Calculated properties

With r2SCAN meta-GGA, we obtain for a Si dangling bond (backed by two N and one O) with added Br near the interface of SiO2 on Si3N4 (0.7 Å from interface 2 on the amorphous Si3N4 side) (remark: one site in one model; its depth differs with its charge; the site was built around H, so may be tight; a lower structure may be missing; not checked against measurements) a binding energy (positive if bound) relative to a free Br atom (Fermi level at the VBM of amorphous Si3N4) of 2.14 eV.